formula; space group; system; functional; remark; result
OH-terminated amorphous HfO2 (6.7 OH nm⁻²); -; "surface O atom (bonded to 2 H and Hf; donating an H bond to Cl, donating an H bond to O; 0.1 Å below the adsorbate-free surface's top heavy atom) beside intact adsorbed SiCl2, at a coverage of 0.84/nm²"; HSE06 ΔSCF on r2SCAN+rVV10 geometries; "its lab check passed, but had no case like this; one small patch, and a learned potential made the glass; a bond of the surface opens"; "O 1s BE (vs. E_vac of the adsorbate-free surface, one-point calibration to experiment) 537.83 eV; binding energy offset of the oxygen 1s photoemission peak from the substrate's own peak 3.48 eV"
diamond-cubic Ge; Fd-3m; C on Ge's site next to S on Ge's site, at the measured lattice, charge +1, spin 1/2, about C3v symmetry, nucleus: Ge with 4 Ge at 2.44 to 2.45 Å, 6.37 Å from the atom with the most spin, mean of 3 alike; HSE06; the isotropic part lacks core polarization; "⁷³Ge isotropic HF parameter a -1.64 MHz; anisotropic ⁷³Ge hyperfine coupling constant b (A∥ = a + 2b) -0.35 MHz"
interstitial B at the coincidence interface of tetragonal MoSi2(110) with Ti(0001); -; one solute atom per 0.71 nm², matched at 4:9 surface cells, rotated by 0.1°, Ti strained by 2.8% and 2.5%; r2SCAN; "not checked against measurements; an idealized interface, with no sites tried inside the Ti; a lower, rearranged form isn't counted; the conductor would break within itself first"; free-surface segregation energy from an interstitial site in bulk MoSi2 (negative if bound) (solute on the Ti fracture surface) -2.53 eV
LaCl3(10-10); -; reaction La(SCH3)2* + Cl* + CH3SH(g) → La(SCH3)3* + HCl(g) at a top La atom (originally bonded to 8 Cl), 1.96 nm² cell; rev-vdW-DF2//r2SCAN+rVV10; not checked against measurements; ligand-uptake reaction energy 0.42 eV
SiH4 adsorbed on Si-terminated PtSi(011) (axes b < a < c) precovered with 17.7 Pt per nm²; -; 1.58 nm² cell; rev-vdW-DF2; "this method missed its lab check on clean surfaces; an adsorbed state may be short-lived; it may split as it lands"; "energy of adsorption (negative = exothermic) -0.26 eV; change in adsorbate binding energy from the clean surface (positive = weakened, negative = strengthened) -0.04 eV"
cubic zinc(II) sulfide; -; sulfur divacancy, charge +2, atom: Zn with 2 S at 2.41 to 2.50 Å and 2 Zn at 2.69 to 2.75 Å, part of the defect; HSE06 ΔSCF on r2SCAN geometries; such values missed their lab check, which had only other elements; Zn 2p core-level binding energy shift from the defect-free crystal 1.05 eV
the first transition state in the aqueous cleavage of the Si-Si bond of SiH-Si at a corner of a ten-atom cage cut from silicon and capped with H, as on a (111) face (a cluster model of silicon) by HF2⁻ with NH4⁺; -; "3 further explicit waters, etchant at 1 mol/L, its parts already together, associative path; at this point: Si-F forms and 2 H transfers"; B3LYP-D4/C-PCM; -; "d(Si–Si) for the bond to the leaving group 2.447 Å; unsigned wavenumber of the imaginary mode 98 cm⁻¹; incipient Si–F bond length 2.057 Å; entering group–reaction centre–leaving group angle 175 °"
polar orthorhombic (Pca21) Hf0.5Zr0.5O2 with Se on 3.12% of the anion sites; -; stress-free, one quasi-random Hf16Zr16O62Se2 cell, uniform polarization reversal with the polar and spacer layers swapping roles; r2SCAN; "the same calculation in r2SCAN+rVV10 missed its lab check; real films switch at far lower fields"; "forward intrinsic coercive field (maximum-slope estimate from the switching path) 13.7 MV/cm; intrinsic coercive field for backward switching, from the steepest slope of the energy path 8.8 MV/cm"
amorphous InGaZnO_x (In/Ga/Zn molar ratio 4/1/1); -; "O atom (bonded to 3 In and 1 Zn; 2.77 Å from the defect) at an O vacancy (charge +2; the missing O was bonded to 2 In, 1 Ga and 1 Zn; nearest metals Zn at 2.2 Å, Ga at 2.3 Å, In at 2.5 Å, In at 2.5 Å and Ga at 3.2 Å)"; r2SCAN; "not checked against measurements; a learned potential made the glass; includes a lasting rearrangement of the glass; without the cell's charged background, about 0.2 eV higher per unit of positive charge; with the core hole its sign may differ"; "initial-state O 1s core-level shift (CLS) from the mean O binding energy in the defect-free film -0.06 eV; initial-state ΔBE(O 1s) vs. the same atom without the defect 0.12 eV"
HZO; Pc, no. 7; Ta substitutional on Hf, polar orthorhombic phase, Hf and Zr in alternate (001) planes, charge -2, spin 1/2, about C1 symmetry, nucleus: Zr with 7 O at 2.04 to 2.25 Å, 3.4 Å from the atom with the most spin; HSE06; "hardly checked against measurements for such a metal; this charge is never the stable one; the isotropic part is numerically unsure by about 3 MHz; the isotropic part lacks core polarization"; "smallest-magnitude principal value of the ⁹¹Zr hyperfine tensor -13.1 MHz; zirconium-91 principal hyperfine coupling (intermediate in magnitude) -15.4 MHz; ⁹¹Zr principal hyperfine coupling constant of largest magnitude -15.9 MHz"
reactant adduct in the vapor-phase protolysis step W(OH)Cl5 + H2O → W(OH)2Cl4 + HCl; -; singlet spin state; r2SCAN-D4//ωB97X-D3(BJ); not checked against measurements; enthalpy relative to the separated reactants at 298 K -56.1 kJ mol⁻¹
clean Al(111); -; O atom (bonded to C and Si, and to Al of the surface) of intact adsorbed Si(OEt)4, at a coverage of 0.91/nm²; r2SCAN ΔSCF on r2SCAN+rVV10 geometries; its lab check passed, but had no case like this; EB(O 1s) (EF = 0, calibrated to one experimental line) 533.60 eV
zinc-blende GaAs; F-43m; Se on As's site next to interstitial H, charge +1, spin 1/2, about C3v symmetry, nucleus: As with 4 Ga at 2.42 to 2.45 Å, 4.61 Å from the atom with the most spin, mean of 3 alike; PBEsol on HSE06 geometries; "this charge is never the stable one; the isotropic part lacks core polarization; in a test radical the isotropic part was over 25% off the all-electron value"; "A_iso(⁷⁵As) 14.6 MHz; axial component T of the As-75 hyperfine tensor (A∥ = a_iso + 2T) 12.6 MHz"
near-interface Zn_In in an a-HfO2/a-In2O3 stack; -; a-In2O3 side of interface 1, d = 3.1 Å; TASK; "one site in one model; a metastable level in HSE06; the glass itself may hold the carrier; includes a wider rearrangement of the stack; involves a charge at which the stack's own anions bond to each other; the same calculation in HSE06 missed its lab check"; thermodynamic charge-state transition energy (+1/0) measured from the valence band top of amorphous In2O3 1.10 eV
non-crystalline Al3O3N; -; reaction Al-N + NH3 → Al-NH2 + H-N of one molecule with one Al-N bond, for cleavage of one typical Al–N bond of length 1.92 Å, Al center bound to 2 O and 2 N, departing N bound to 4 Al, angles at N of 100°, 101° and 113° to the bond; r2SCAN+rVV10; "this method missed its lab check on reaction energies; a learned potential made the glass; other bonds change too; the search is unsure in glasses with a metal; includes a lasting rearrangement of the glass"; ΔrE relative to the infinitely separated molecule and glass, negative if exoergic 1.72 eV
bare (100) face of TiN; -; Zn atom (bonded to 2 C, and to N of the surface) of intact adsorbed ZnMe2, at a coverage of 0.86/nm²; PBEsol ΔSCF on r2SCAN+rVV10 geometries; not checked against measurements; core-level Zn 2p3/2 binding-energy shift (relative to Zn bonded to 2 C in gaseous ZnMe2, after adding the adsorbate-free surface's work function) -3.78 eV
product complex of the gas-phase ligand exchange Pt(MeCp)(CH3)3 + TiCl4 → Pt(MeCp)(CH3)2Cl + Ti(CH3)Cl3; -; singlet spin state; ωB97M-V//ωB97X-D3(BJ); not checked against measurements; enthalpy relative to the separated reactants at 298 K 24.5 kJ mol⁻¹
amorphous oxide of In and Zn in the atomic ratio 1:1; -; "O atom (bonded to 2 In and 2 Zn; 3.56 Å from the defect) (the higher in coupling of 2 such) at an O vacancy (charge +2; the missing O was bonded to 1 In and 2 Zn; nearest metals Zn at 2.0 Å, Zn at 2.1 Å, In at 2.2 Å, Zn at 3.4 Å and Zn at 3.6 Å)"; LAK on r2SCAN geometries; "such values missed their lab check; a learned potential made the glass; the sign means little, as η is near 1"; C_Q(¹⁷O) 2.45 MHz
gaseous AlH(NiPr2); -; name: (diisopropylamido)hydridoaluminium; binary-encounter-Bethe (BEB) theory on G0W0 levels//ωB97X-D3(BJ); not checked against measurements; "electron collisional ionisation rate coefficient in a Maxwellian plasma with kT_e = 2 eV 1e-15 m³/s; electron collisional ionisation rate coefficient in a Maxwellian plasma with kT_e = 3 eV 6.5e-15 m³/s; electron collisional ionisation rate coefficient in a Maxwellian plasma with kT_e = 5 eV 3.7e-14 m³/s; electron collisional ionisation rate coefficient in a Maxwellian plasma with kT_e = 10 eV 1.8e-13 m³/s"
HfO2 layer on the (001) surface of silicon; -; "Si atom (bonded to 4 Si at 2.34 to 2.62 Å; 0.6 Å from the defect's centre; 4.2 Å into the Si from the interface) at a Si vacancy (charge 0; 4.6 Å into the Si from the interface) in a stack"; r2SCAN ΔSCF on HSE06 geometries; "atoms' shifts narrowly missed their lab check; one small model of the interface; atoms move off their sites; the defect has rebonded away from its first site; the frozen core made Si's shifts 12% too large in test molecules"; Si 2p core-level shift relative to the mean binding energy inside defect-free Si 0.36 eV
the gas-phase dissociative electron attachment e⁻ + Y(NH2)(NMe2)2 → Y(NMe2)2 + NH2⁻; -; -; r2SCAN-D4//ωB97X-D3(BJ); not checked against measurements; reaction threshold energy from thermochemistry at 0 K 3.40 eV
amorphous oxide of Ga and Zn in the atomic ratio 2:1; -; "O atom (bonded to 3 Ga; to 2 Ga and 1 Zn without the defect; 2.90 Å from the defect) at an O vacancy holding one H (charge +1; as H on metal; the missing O was bonded to 3 Ga; nearest metals Ga at 1.6 Å, Ga at 2.2 Å, Ga at 2.7 Å, Zn at 3.2 Å and Ga at 3.5 Å)"; r2SCAN; "such values missed their lab check; a learned potential made the glass"; "C_Q(¹⁷O) 5.19 MHz; asymmetry parameter η of the electric field gradient tensor 0.32"
amorphous InGaZnO_x (In/Ga/Zn molar ratio 5/1/3); -; "O atom (bonded to 4 In and 1 Zn; 3.61 Å from the defect) at interstitial H (charge -1; as a hydroxyl; nearest metals Ga at 2.3 Å, Zn at 2.4 Å, In at 2.7 Å, Zn at 2.8 Å and In at 2.9 Å)"; r2SCAN; "such values missed their lab check; a learned potential made the glass; it may ionize in a larger cell; metals trap two of the electrons, and in HSE06 such forms are almost never as stable as charge +1; includes a lasting rearrangement of the glass"; "C_Q(¹⁷O) -1.46 MHz; asymmetry parameter η of the electric field gradient tensor 0.52"
amorphous Si2N2O with 1.7 NH2, 3.4 OH and 3.4 NH per nm²; -; "etch step (*O)Si(OH)3 + H2O(g) + H2O(g) → *OH + H2O(g) + Si(OH)4(g) (H2O breaking the last Si-O back bond, with a second H2O as the proton's relay; once the site has reacted with 2 H2O), at the Si that starts bonded to O at 1.62, O at 1.62, O at 1.63 and O at 1.63 Å, whose 1.62 Å bond breaks, 1.18 nm² cell"; r2SCAN+rVV10; "one patch of a glass that a learned potential made; one site of one small amorphous model; the surface is metastable, as it has a lower form"; lower bound on the wavenumber of the unstable (imaginary) mode at the TS 284 cm⁻¹
one Cs atom on free-standing monolayer 1T-HfS2 with two S vacancies, one in each face and as close as they can be; -; where it lands, in a periodic sheet of 46 atoms; r2SCAN+rVV10; -; "HOMO energy referenced to vacuum at the atom-bearing face -3.88 eV; absolute LUMO level on the vacuum scale, atom side -3.77 eV"
amorphous InGaZnO_x (In/Ga/Zn molar ratio 1/3/6); -; "Zn atom (bonded to 4 O; 3.69 Å from the defect) at an O vacancy holding two H (charge +2; as one H on metal and a hydroxyl; the missing O was bonded to 4 Zn; nearest metals Zn at 1.8 Å, Zn at 2.1 Å, Zn at 2.7 Å, Zn at 2.9 Å and Ga at 3.5 Å)"; LAK on r2SCAN geometries; "such values missed their lab check; a learned potential made the glass"; C_Q (e²qQ/h) of ⁶⁷Zn 27.2 MHz
the reaction HfBr4* + SiCl3* → HfBr3* + SiBrCl3* on Si-terminated HfSi(210) (axes b < c < a); -; -; RPBE//rev-vdW-DF2; only an estimate, as no saddle converged; energy barrier measured from the isolated adsorbed reactants 1.78 eV
cubic SrTiO3; Pm-3m; C on O's site, in the growth that favours it most, with chemical potentials relative to the elements of 0 eV for C and -4.55 eV for O; r2SCAN with HSE06 band edges; "an unsure finite-size correction; not checked against measurements"; "formation energy at the VBM for charge state +6 -11.97 eV; defect formation energy at mid-gap -1.97 eV"
wurtzite GaN; P63mc; Mn on Ga's site next to P on N's site, charge +1, spin 3/2, about Cs symmetry, nucleus: P with 1 Mn at 2.21 Å and 3 Ga at 2.25 to 2.26 Å, part of the defect, 2.21 Å from the atom with the most spin; r2SCAN on HSE06 geometries; -; Voronoi atomic spin population ρ -0.106 electrons
amorphous oxide of In and Ga in the atomic ratio 1:1; -; "O atom (bonded to 1 In and 2 Ga; 2.77 Å from the defect) at an O vacancy with one H 2.1 Å away (charge -1; as H on metal; the missing O was bonded to 1 In and 2 Ga; the metals nearest to the vacant site are Ga at 1.4 Å, In at 1.7 Å, Ga at 2.5 Å, Ga at 3.4 Å and Ga at 3.4 Å)"; r2SCAN; "not checked against measurements; a learned potential made the glass; the structure isn't a minimum in HSE06; metals trap two of the electrons, and in HSE06 such forms are almost never as stable as charge +1; without the cell's charged background, about 0.2 eV higher per unit of positive charge; with the core hole its sign may differ"; "initial-state O 1s core-level shift (CLS) from the mean O binding energy in the defect-free film -0.10 eV; initial-state ΔBE(O 1s) vs. the same atom without the defect -0.24 eV"
bixbyite indium sesquioxide; Ia-3, no. 206; Ag substitutional on In, In site with O coordination number 6 and average bond distance 2.18 Å, supercell moment 0 μB for charge +2, 1 μB for charge +1; r2SCAN; such energies were too low in their lab check; vertical luminescence energy for conduction-band electron capture, initial defect charge +2 0.84 eV
amorphous InGaZnO4 with 6.9 OH per nm²; -; "band of the Ga-O stretch of OH bonded to Ga (the lower in wavenumber of 2 such; one mode per cell) at the reacting site after the step O-ZrCl3* + H2O → O-ZrCl2(OH)* + HCl (earlier: ZrCl4 binds at O-H and loses Cl as HCl), 1.2 nm² cell"; PBEsol; "one small patch, and a learned potential made the glass; other bonds also changed, which the equation doesn't show; the product may have lower forms"; average bond length for the stretching mode 1.816 Å